Calculated properties

the gas-phase reaction NH2Cl → NHCl + H by a collision-limit estimate on ωB97M(2)//PBE0-D3(BJ) (remark: not checked against measurements) => upper limit of log10 k∞ (k∞ in s⁻¹) at 200 °C -25.7, upper limit of log10 k∞ (k∞ in s⁻¹) at 300 °C -18.3, upper limit of log10 k∞ (k∞ in s⁻¹) at 400 °C -13.1
the gas-phase dissociative electron attachment e⁻ + SnMeBr → SnMe + Br⁻ by ωB97M-V//ωB97X-D3(BJ) (remark: not checked against measurements) => reaction threshold energy from thermochemistry at 0 K 0.13 eV
gaseous MoFCl4⁻, triplet, anion of: tetrachlorofluoromolybdenum by ωB97X-D3(BJ) => largest Cl–Mo–F bond angle 121 °
*Al(CH3CH(CH2)CH3)2 + *TiCl4 → *Al(CH3CH(CH2)CH3)2Cl + *TiCl3 step over the Al-terminated γ-TiAl (110) facet by rev-vdW-DF2 (remark: the program warned about an electronic state) => r(Ti···Cl) of the scissile bond in the transition structure 4.09 Å, transition-state Al–Cl distance for the bond being formed 3.45 Å, absolute value of the transition-state imaginary frequency, frozen slab 36 cm-1, net Bader charge on the adsorbate in the activated complex -2.50 e, zero-point vibrational energy correction to the forward reaction barrier -0.01 eV
dissociative electron capture by gaseous C2H5Cl to give CH3CHCl + H⁻, parent molecule: chloroethane by CCSD(T)//ωB97X-D3(BJ) (remark: not checked against measurements) => reaction threshold energy from thermochemistry at 0 K 3.40 eV
triply charged cation [Fe(NH2OH)3(H2O)3]³⁺ in water, octahedral, sextet, ligand bound by 3 O on N, protonated at amine N ×3; ligand, in any protonation state: hydroxylamine by B3LYP-D4/C-PCM with 12 explicit outer waters => mean bond length from Fe to the ligand's O on N 2.013 Å, ⟨r(Fe–OH2)⟩ 2.071 Å, no. of H-bonds donated to outer H₂O 11, number of H-bonds accepted from outer-shell waters 3
gaseous Ru(CO)3(NH3)⁺, doublet, cation of: amminetricarbonylruthenium by ωB97X-D3(BJ) => Ru Hirshfeld charge 0.39 e, minimum Hirshfeld charge on a single CO ligand 0.06 e, highest Hirshfeld charge on any carbonyl ligand 0.11 e, net Hirshfeld charge on coordinated NH₃ 0.33 e, unpaired spin population on ruthenium from Hirshfeld analysis 0.97, minimum Hirshfeld spin population on a single CO ligand 0.00
the gas-phase dissociation GeCl3(NEtMe) → GeCl2(NEtMe) + Cl by PBE0-D3(BJ)//ωB97X-D3(BJ) (remark: not checked against measurements) => BDE at 0 K 3.69 eV
bulk GaAs (F-43m) in which 3.12% of the gallium sites are occupied by silicon (impurity density 6.9×10²⁰ cm⁻³), periodic array of neutral dopants, at the undoped r2SCAN lattice, no spin-orbit coupling by HSE06 on r²SCAN geometries (remark: not checked against measurements) => impurity scattering potential for electrons (rms matrix element times cell volume) at q = 0.96 Å⁻¹ and 0.42 eV from the conduction band edge 82 eV Å³
near-interface O vacancy in Al2O3/Al0.25Ga0.75N(0001), 3.9 Å into the amorphous Al2O3 from interface 2, the N face, (000-1), of Al0.25Ga0.75N against Al2O3, at a site bonded to 4 Al by TASK (remark: one site in one model; the glass itself may hold the carrier; a lower structure may be missing; the same calculation in HSE06 missed its lab check) => +2/0 CTL relative to the Al0.25Ga0.75N VBM 3.66 eV
gaseous Si(NMe2)2⁺, doublet, cation of: bis(dimethylamido)silicon by ωB97X-D3(BJ) => Si Hirshfeld charge 0.58 e, Hirshfeld partial charge on each N(CH3)2 ligand 0.21 e, unpaired spin population on silicon from Hirshfeld analysis 0.67, spin population per NMe2 group (Hirshfeld) 0.17
amorphous In-Zn oxide (In:Zn = 1:3), In atom (neighbours O at 2.12, 2.13, 2.21, 2.24 and 2.25 Å; nearest metal Zn at 2.90 Å; 4.15 Å from the defect) at an O vacancy (charge +1; the missing O was bonded to 1 In and 3 Zn; nearest metals Zn at 1.8 Å, Zn at 2.0 Å, Zn at 2.4 Å, In at 2.6 Å and Zn at 3.1 Å) by DFT-r2SCAN (remark: a learned potential made the glass; it may ionize in a larger cell; this form is never the stable one in HSE06) => s-orbital spin population in the atom's PAW sphere 0.003 electrons, on-site p spin magnetisation within the PAW radius 0.001 electrons, d spin density integrated over the atom's PAW sphere 0.000 electrons
5-layer stack of BN in Ab Ba Cb Bc Cb stacking, sites lettered from the bottom, anions in capitals by rev-vdW-DF2 (remark: not checked against measurements) => atom-averaged electrostatic potential of layer 2 minus that of layer 1 (counting from the bottom) 24.3 mV, atom-averaged electrostatic potential of layer 3 minus that of layer 2 (counting from the bottom) -134.7 mV, atom-averaged electrostatic potential of layer 4 minus that of layer 3 (counting from the bottom) -3.5 mV, atom-averaged electrostatic potential of layer 5 minus that of layer 4 (counting from the bottom) -28.6 mV
oxygen vacancy (V_O) close to the interface between amorphous SiO2 and amorphous InGaZnO4, 4.3 Å into the amorphous SiO2 from interface 2, at a site bonded to 2 Si, Fermi level at the VBM of amorphous InGaZnO4, against O2 molecules by DFT-HSE06 (remark: one site in one model; not checked against measurements) => formation energy (q = 0) 5.31 eV
single H2 molecule on freestanding graphene with a pore formed by removing one six-carbon ring and substituting N for the 6 edge atoms by transition-state theory on HSE06-D3(BJ) on r²SCAN+rVV10 geometries (remark: not checked against measurements; the molecule can also react with the sheet; rough, by a factor of ten or more; no tunnelling) => decadic logarithm of the sheet penetration rate (s⁻¹ per opening, from free gas at 1 bar, 25 °C) 5.3, decadic logarithm of the sheet penetration rate (s⁻¹ per opening, from free gas at 1 bar, 400 °C) 6.8
V in Im-3m, r2SCAN structure by DFT-r2SCAN => ballistic conductance per unit area across the (001) plane 2.19 ×10¹⁵ S/m², ballistic conductance per unit area across the (110) plane 2.10 ×10¹⁵ S/m², ballistic conductance per unit area across the (111) plane 2.10 ×10¹⁵ S/m²
EtOH adsorbed on bare cubic TaN(100), distorted, coverage 0.65 per nm², intact by vdW-DF2 (remark: the thin slab distorts; the surface is metastable, as it has a lower form) => shortest O-Ta bond length between adsorbate and surface 2.29 Å
ordered Hf0.5Zr0.5O2 in Pc, hafnium-site manganese, net spin 4 μB at charge -1 and 5 μB at charge -2 by DD-r²SCAN + one-dimensional multiphonon theory with HSE06 coupling (remark: the host also self-traps holes; from an extrapolated curve; other routes probably dominate; depends on where the coupling is taken; such values missed their lab check badly, and real capture can be far faster) => direct NMP hole capture cross section, 300 K, charge state -2 1.1e-19 cm²
clean anatase TiO2(101) surface, ordered monolayer of the thiol C8H18S (R-SH → RS* + H*, R = octyl, H* on a surface anion), 5.17 molecules per nm², 2 per cell by rev-vdW-DF2 (remark: this kind of calculation missed its lab check; such changes were mostly too negative; protons moved, so the layer isn't quite the equation's product) => coating-induced vacuum level shift without band bending -1.34 eV
Pd-for-Ti substitution in amorphous TiN, mean over sites by PBEsol on r²SCAN geometries (remark: not checked against measurements; a learned potential made the glass; sites were chosen for an easy hop of the host's atom) => vacancy binding energy, Eb, with a neighbouring Ti vacancy (positive if attractive) -0.34 eV
loss of one I atom from adsorbed CH3I to the Mo(321) surface, leaving CH3* and I* by RPBE//rev-vdW-DF2 => activation energy (Ea) relative to the adsorbed reactant state 0.25 eV, transition-state energy relative to the gas-phase reactant -0.42 eV
interstitial F in the coincidence interface between N-terminated WC-type TaN(0001) and Si-terminated CoSi2(111), one solute atom per 0.86 nm², matched at 7:12 surface cells, rotated by 10.9°, TaN strained by -2.2% and -2.2% by DFT-PBEsol (remark: the same calculation in r2SCAN missed its lab check; an idealized interface, with no sites tried inside the TaN; a lower structure may exist; the clean interface may be only metastable; the fracture surfaces are metastable; the conductor would break within itself first) => free-surface minus interface segregation energy per solute atom (Rice-Wang, negative = embrittling), with the solute on the CoSi2 fracture surface -1.42 eV
amorphous mixed oxide of indium, gallium and zinc in the atomic proportions 2:2:1, metal atom (of those within 4 Å) whose 1s level changes most at interstitial H (charge +1) by LAK ΔSCF on r²SCAN geometries (remark: not checked against measurements; a learned potential made the glass; without the cell's charged background, about 0.2 eV higher per unit of positive charge; some sites include a lasting rearrangement of the glass) => ΔBE(Zn 2p) relative to the Zn mean in the defect-free film (max of 10 Zn sites) 0.74 eV
gas-phase addition reaction of MoOCl4 with NH3 giving Mo(NH2)(OH)Cl4 by PBE0-D3(BJ)//ωB97X-D3(BJ) (remark: not checked against measurements) => H(products) − H(reactants) at 298 K 66.7 kJ/mol
the gas-phase ion-pair formation e⁻ + SiEt2Cl → SiEtCl⁻ + C2H5⁺ + e⁻ by CCSD(T)//ωB97X-D3(BJ) (remark: not checked against measurements) => reaction threshold energy from thermochemistry at 0 K 9.42 eV
H-terminated Ge(001)-(2×1) under +1.5% in-plane strain, reaction H* + H* → H2(g) (recombinative desorption) at the two atoms of one dimer (Ge-H and Ge-H), 2.64 nm² cell by HSE06-D3(BJ)//r²SCAN+rVV10 with a ωB97M-V cluster correction (remark: r2SCAN+rVV10 missed its lab check on barriers) => activation energy 2.49 eV, reverse barrier from the adsorbed products 1.06 eV
wurtzite-type AlN doped with magnesium on 2.08% of the cation sites and oxygen on 2.08% of the anion sites, stress-free, one quasi-random Al47MgN47O cell, uniform polarization reversal through the layered hexagonal structure by HSE06 on r²SCAN+rVV10 geometries (remark: not checked against measurements) => barrier height for polarization switching 211.6 meV per formula unit
the reaction CH3C(CH2)CH3* → CH3C(CH2)CH2* + H* on N/Ti-terminated TiN(100) by rev-vdW-DF2 (remark: this method missed its lab check) => activation energy (Ea) relative to the adsorbed reactant state 1.15 eV, transition-state energy relative to the gas-phase reactant 0.51 eV
Ti at the symmetric tilt GB in hcp Ru with boundary plane (11-21) and tilt axis [1-100], substituting for Ru, 4.77 solute atoms per nm² by DFT-r2SCAN => minimum Ti-Ru distance 2.47 Å, Bader charge on the titanium solute 1.44 e, expansion normal to the boundary relative to the clean boundary 0.01 Å
Rh(CO)2 adsorbed at the Si-terminated (011) face of MnP-structured RhSi, with axes b < a < c by RPBE//rev-vdW-DF2 (remark: the same calculation in rev-vdW-DF2 missed its lab check) => formation energy taking Rh(s), CH4(g), H2O(g) and H2(g) as the reference states 2.80 eV
SiBr4 on unpassivated NiAl(110), coverage 1.08 per nm², reacted: split into SiBr3 (on Al and Ni) and Br (on Al and Ni), 1 Br-Si bond opened by vdW-DF2 (remark: the same calculation in r2SCAN+rVV10 missed its lab check; other products may be lower) => reactive adsorption energy relative to the gas-phase molecule (negative = exothermic) -1.20 eV
W (110), bare, reaction HfCp(NMe2)3 → Hf(C5H5)(NMe2)2* + NMe2* (HfCp(NMe2)3 = (cyclopentadienyl)tris(dimethylamido)hafnium) at a full inhibitor layer of trimethylamine (bound by NMe3 → C3H8N* + ½ H2; 3.4 per nm²), 1.48 nm² cell, gas at 10 Pa by transition-state theory on r²SCAN+rVV10 (remark: not checked against measurements; from a constrained structure, not a true saddle; the final products' energy is unknown; with estimated vibrations) => log10 of the net rate per site in s⁻¹ at 150 °C, for this reaction in the absence of competing ones -45.0, log10 of the net rate per site in s⁻¹ at 250 °C, for this reaction in the absence of competing ones -37.8, log10 of the net rate per site in s⁻¹ at 350 °C, for this reaction in the absence of competing ones -32.8